Simulation summary

hexagonal ZnSe, starting from the wurtzite structure | DFT (PBEsol) | lattice constant a: 3.980 Å | lattice constant c: 6.540 Å | density: 5.345 g/cm³ | mean distance to the nearest neighbour: 2.441 Å | shortest distance from Zn to another atom: 2.441 Å; vs experiment: a = 4.01, c = 6.54 Å (wurtzite), density 5.26 g/cm³ (wurtzite, 300 K)
CdHgSeTe (P3m1) | DFT (PBEsol) | lowest optical phonon at the zone centre (negative if imaginary): 25.40 cm⁻¹